Calculated properties

| crystal | space group | case | theory | result | experimental value |
|---|---|---|---|---|---|
| GaW₄C₂ | Cmcm, orthorhombic | - | r2SCAN meta-GGA | density 15.41 g/cm³; cohesive energy 6.95 eV/atom; states at Fermi level 0.578 per eV per atom | - |
| Pu | I4/mmm, tetragonal | - | r2SCAN meta-GGA | density 16.91 g/cm³; cohesive energy 3.25 eV/atom; states at Fermi level 1.98 per eV per atom | density 16 g/cm³ (η, face-centred tetragonal, phase stable 450-472 C); Pu (P21/m): cohesive energy 342 kJ/mol (enthalpy of vaporization at 298 K) |
| IrCu₁₆Y₇O₃₂ | C2, monoclinic | - | r²SCAN+U | density 6.44 g/cm³; energy above competing phases 37 meV/atom | - |
| DyNiGa5 | P4/mmm | - | r2SCAN meta-GGA | density 7.92 g/cm³; energy above competing phases 10 meV/atom; states at Fermi level 0.36 per eV per atom | - |
| Hf₄O | Pm3̄m, cubic | NM calculation | r2SCAN meta-GGA | density 13.35 g/cm³; cohesive energy 6.77 eV/atom; states at Fermi level 0.616 per eV per atom | - |
| Ni₁₃Fe₃ | Im3̄m, cubic | - | r2SCAN meta-GGA | density 8.96 g/cm³; energy above competing phases 10 meV/atom; cohesive energy 4.74 eV/atom; states at Fermi level 0.71 per eV per atom | - |
| Hg2Tl2Te | R-3m | - | optB86b-vdW | density 9.97 g/cm³; energy above competing phases 12 meV/atom; states at Fermi level 0.03 per eV per atom | - |
| Al₃₁AgO₄₈ | R3, rhombohedral | - | r2SCAN meta-GGA | density 4.13 g/cm³; energy above competing phases 28 meV/atom; cohesive energy 6.32 eV/atom | - |
| MgNi2Sb | Fm-3m | - | r2SCAN meta-GGA | density 7.67 g/cm³; energy above competing phases 130 meV/atom; cohesive energy 3.58 eV/atom; states at Fermi level 0.39 per eV per atom | - |
| SiTe | R3̄m, rhombohedral | - | r²SCAN+rVV10 | density 5.00 g/cm³; energy above competing phases 135 meV/atom; cohesive energy 3.61 eV/atom; states at Fermi level 0.07 per eV per atom | - |
| half-Heusler HfCoBi | F-43m | - | r2SCAN meta-GGA | density 12.74 g/cm³; energy above competing phases -47 meV/atom; cohesive energy 4.78 eV/atom | - |
| Bi₆SbO₁₂ | R3̄, rhombohedral | - | DFT (PBEsol) | density 9.14 g/cm³; energy above competing phases 38 meV/atom; states at Fermi level 0.49 per eV per atom | - |
| VHfGe | I4/mmm, tetragonal | - | DFT (PBEsol) | density 10.39 g/cm³; energy above competing phases 14 meV/atom; states at Fermi level 0.49 per eV per atom | - |
| TiMoN2 | Pnma | - | r2SCAN meta-GGA | density 7.20 g/cm³; energy above competing phases 143 meV/atom; cohesive energy 6.07 eV/atom; states at Fermi level 0.38 per eV per atom | - |
| CuTiSi | Pnma, orthorhombic | - | r2SCAN meta-GGA | density 5.68 g/cm³; energy above competing phases -39 meV/atom; cohesive energy 4.99 eV/atom; states at Fermi level 0.56 per eV per atom | - |
| Ag₂CaSe₂ | P3̄m1, trigonal | - | r2SCAN meta-GGA | density 5.94 g/cm³; energy above competing phases 14 meV/atom; cohesive energy 3.57 eV/atom | - |
| RuTeSe | P2₁3, cubic | - | r²SCAN+rVV10 | density 8.60 g/cm³; energy above competing phases 12 meV/atom; cohesive energy 4.41 eV/atom | - |
| perovskite CrTmO₃ | - | - | r²SCAN+U | density 8.40 g/cm³; energy above competing phases -42 meV/atom | - |
| Ti3Sn2O10 | P42/mnm | - | r²SCAN+rVV10 | density 5.44 g/cm³; energy above competing phases 34 meV/atom; cohesive energy 6.12 eV/atom | - |
| Co₃Ca₅Si₄O₁₆ | P1̄, triclinic | - | r²SCAN+U | density 3.51 g/cm³; energy above competing phases -6 meV/atom | - |
| SnAl₄C₄ | P6₃mc, hexagonal | - | r2SCAN meta-GGA | density 4.06 g/cm³; energy above competing phases 212 meV/atom; cohesive energy 5.30 eV/atom | - |
| GaCdON | Pca2₁, orthorhombic | - | r²SCAN+rVV10 | density 6.60 g/cm³; energy above competing phases 50 meV/atom; cohesive energy 3.95 eV/atom | - |
| NbMnCa₂O₆ | P1̄, triclinic | - | r²SCAN+U | density 4.60 g/cm³ | - |
| monazite-type BiPO₄ | - | NM calculation | r2SCAN meta-GGA | density 6.79 g/cm³; cohesive energy 4.93 eV/atom | BiPO4 (P21/m): density 6.323 g/cm³ |